Computed values

## ordered BiSb0.5As0.5 [Pm]
PET-OMAD-S (machine-learned potential) results
energy of mixing from BiSb and BiAs in the R3m structure: 20.29 meV/atom